Simulation summary

[r2SCAN+rVV10] polar orthorhombic (Pca21) HfO2 with La on 6.25% of the cation sites, compensating vacancies on 1.56% of the O sites and uncompensated vacancies on 1.56% of the O sites, stress-free, one quasi-random Hf30La2O62 cell, uniform polarization reversal through the tetragonal structure (remark: the tetragonal structure is distorted): mean travel of the anions relative to the cations = 0.508 Å, effective charge of an anion over its travel = -1.87 e
[r2SCAN+rVV10] Be-Sn co-doped wurtzite GaN with 25% Be and 25% Sn on the cation sites, fully relaxed, one Ga24Be12Sn12N48 SQS, uniform switching through the layered hexagonal (P6_3/mmc) structure: mean travel of the anions relative to the cations = 1.254 Å, effective charge of an anion over its travel = -2.96 e
[r2SCAN+rVV10] polar orthorhombic (Pca21) ZrO2 with N on 3.12% of the anion sites and compensating vacancies on 1.56% of the O sites, biaxially strained (-2%) (111) film, Zr32O61N2 cell, single-domain reversal with O anions crossing the cation planes, through the Pbcm structure: mean travel of the anions relative to the cations = 0.706 Å, effective charge of an anion over its travel = -2.00 e
[r2SCAN+rVV10] polar orthorhombic (Pca21) Hf0.5Zr0.5O2 with Mg on 6.25% of the cation sites and compensating vacancies on 3.12% of the O sites, (001) film at 0% biaxial strain, one quasi-random Hf15Zr15Mg2O62 cell, uniform polarization reversal with the polar and spacer layers swapping roles: mean travel of the anions relative to the cations = 0.490 Å, effective charge of an anion over its travel = -1.98 e
[r2SCAN+rVV10] polar orthorhombic (Pca21) ZrO2 with La on 3.12% of the cation sites and Cl on 1.56% of the anion sites, stress-free, one quasi-random Zr31LaO63Cl cell, uniform polarization reversal with oxygen crossing the cation planes, through Pbcm: mean travel of the anions relative to the cations = 0.680 Å, effective charge of an anion over its travel = -2.03 e
[r2SCAN+rVV10] wurtzite ZnS doped with 4.17% Ca on the cation sites, fully relaxed, one Zn46Ca2S48 SQS, uniform switching through the layered hexagonal (P6_3/mmc) structure: mean travel of the anions relative to the cations = 1.565 Å, effective charge of an anion over its travel = -1.98 e
[r2SCAN+rVV10] wurtzite GaN with Mg on 16.7% of the cation sites and Ge on 16.7% of the cation sites, stress-free, one quasi-random Ga32Mg8Ge8N48 cell, uniform polarization reversal through the layered hexagonal structure: mean travel of the anions relative to the cations = 1.267 Å, effective charge of an anion over its travel = -2.99 e
[r2SCAN+rVV10] HfO2:(Ca,Nb) in the polar Pca2₁ phase, on 6.25% and 12.5% of cation sites respectively, zero stress, single Hf26Nb4Ca2O64 SQS, homogeneous polarization switching via Pbcm, O ions crossing the cation planes: mean travel of the anions relative to the cations = 0.708 Å, effective charge of an anion over its travel = -2.03 e
[r2SCAN+rVV10] polar orthorhombic (Pca21) ZrO2 with N on 1.56% of the anion sites and F on 1.56% of the anion sites, stress-free, Zr32O62NF cell, uniform polarization reversal with the polar and spacer layers swapping roles: mean travel of the anions relative to the cations = 0.568 Å, effective charge of an anion over its travel = -1.96 e
[r2SCAN+rVV10] polar orthorhombic (Pca21) HfO2 with Sc on 6.25% of the cation sites and compensating vacancies on 1.56% of the O sites, (001) film at +2% biaxial strain, one quasi-random Hf30Sc2O63 cell, uniform polarization reversal through the tetragonal structure (remark: the tetragonal structure is no minimum here, so the path may pass by others): mean travel of the anions relative to the cations = 0.504 Å, effective charge of an anion over its travel = -1.86 e
[r2SCAN+rVV10] polar o-HfO2 with 6.25% of the cations replaced by Sn, Hf30Sn2O64 SQS (one configuration), (111) film strained biaxially by -2%, collective polarization reversal, o-t-o path: mean travel of the anions relative to the cations = 0.590 Å, effective charge of an anion over its travel = -1.95 e
[r2SCAN+rVV10] polar orthorhombic (Pca21) Hf0.5Zr0.5O2 with Ba on 3.12% of the cation sites and compensating vacancies on 1.56% of the O sites, (001) film at +2% biaxial strain, one quasi-random Zr16Hf15BaO63 cell, uniform polarization reversal with oxygen crossing the cation planes, through Pbcm: mean travel of the anions relative to the cations = 0.713 Å, effective charge of an anion over its travel = -2.10 e
[r2SCAN+rVV10] HfO2:(Mg,Ta) in the polar Pca2₁ phase, on 3.12% and 6.25% of cation sites respectively, σ = 0, Hf29Ta2MgO64 SQS (one configuration), homogeneous P reversal through P4_2/nmc: mean travel of the anions relative to the cations = 0.567 Å, effective charge of an anion over its travel = -1.96 e
[r2SCAN+rVV10] polar orthorhombic (Pca21) Hf0.5Zr0.5O2 with Sc on 12.5% of the cation sites and compensating vacancies on 3.12% of the O sites, (001) film at -2% biaxial strain, one quasi-random Hf14Zr14Sc4O62 cell, uniform polarization reversal with the polar and spacer layers swapping roles (remark: the polar phase is strongly distorted): mean travel of the anions relative to the cations = 0.428 Å, effective charge of an anion over its travel = -2.05 e
[r2SCAN+rVV10] ZrO2:(La,Ta) in the polar Pca2₁ phase, on 6.25% and 6.25% of cation sites respectively, (001) film with εxx = εyy = -2% in the film plane, one Zr28La2Ta2O64 SQS supercell, homogeneous reversal, former spacer layers carrying the polarization afterwards and former polar layers acting as spacers: mean travel of the anions relative to the cations = 0.593 Å, effective charge of an anion over its travel = -2.05 e
[r2SCAN+rVV10] polar o-Hf0.25Zr0.75O2 with 6.25% of the cations replaced by Al and 1.56% of the O sites left vacant as compensation, σ = 0, Zr23Hf7Al2O63 SQS (one configuration), homogeneous P reversal through P4_2/nmc: mean travel of the anions relative to the cations = 0.424 Å, effective charge of an anion over its travel = -1.97 e
[r2SCAN+rVV10] polar o-HfO2 with 12.5% of the cations replaced by Tm and 3.12% of the O sites left vacant as compensation, zero stress, single Hf28Tm4O62 SQS cell, homogeneous polarization switching with polar and spacer layers interchanged: mean travel of the anions relative to the cations = 0.489 Å, effective charge of an anion over its travel = -1.96 e
[r2SCAN+rVV10] polar orthorhombic (Pca21) Hf0.5Zr0.5O2, (011) film with εxx = εyy = +3% in the film plane, one Hf16Zr16O64 SQS supercell, homogeneous reversal, former spacer layers carrying the polarization afterwards and former polar layers acting as spacers: mean travel of the anions relative to the cations = 0.502 Å, effective charge of an anion over its travel = -1.91 e
[r2SCAN+rVV10] polar orthorhombic (Pca21) ZrO2, +3% biaxially strained (101) film, homogeneous polarization reversal by polar/spacer layer interchange: mean travel of the anions relative to the cations = 0.477 Å, effective charge of an anion over its travel = -1.92 e
[r2SCAN+rVV10] HfO2:(Al,Mo) in the polar Pca2₁ phase, on 12.5% and 6.25% of cation sites respectively, zero stress, single Hf26Al4Mo2O64 SQS, homogeneous polarization switching via Pbcm, O ions crossing the cation planes: mean travel of the anions relative to the cations = 0.818 Å, effective charge of an anion over its travel = -2.04 e
[r2SCAN+rVV10] polar o-phase (Pca21) Hf0.5Zr0.5O2 containing uncompensated O vacancies at a site concentration of 1.56%, (111) epitaxial film, biaxial strain of 0%, alloy modelled by one Hf16Zr16O63 SQS, spatially uniform switching by oxygen transit through the metal planes, via Pbcm: mean travel of the anions relative to the cations = 0.692 Å, effective charge of an anion over its travel = -2.03 e
[r2SCAN+rVV10] Li-Al co-doped wurtzite ZnO with 8.33% Li and 8.33% Al on the cation sites, fully relaxed, one Zn40Li4Al4O48 SQS, uniform switching through the layered hexagonal (P6_3/mmc) structure: mean travel of the anions relative to the cations = 1.212 Å, effective charge of an anion over its travel = -2.01 e
[r2SCAN+rVV10] ZrO2:(Y,V) in the polar Pca2₁ phase, on 9.38% and 9.38% of cation sites respectively, σ = 0, Zr26Y3V3O64 SQS (one configuration), homogeneous P reversal through P4_2/nmc (remark: the polar phase is strongly distorted): mean travel of the anions relative to the cations = 0.402 Å, effective charge of an anion over its travel = -1.97 e
[r2SCAN+rVV10] polar orthorhombic (Pca21) HfO2 with Eu on 12.5% of the cation sites and compensating vacancies on 3.12% of the O sites, stress-free, one quasi-random Hf28Eu4O62 cell, uniform polarization reversal with oxygen crossing the cation planes, through Pbcm: mean travel of the anions relative to the cations = 0.754 Å, effective charge of an anion over its travel = -2.02 e
[r2SCAN+rVV10] polar o-Hf0.5Zr0.5O2 with 3.12% of the cations replaced by Be and 1.56% of the O sites left vacant as compensation, Zr16Hf15BeO63 SQS (one configuration), (111) film strained biaxially by +2%, collective polarization reversal, o-t-o path: mean travel of the anions relative to the cations = 0.437 Å, effective charge of an anion over its travel = -1.96 e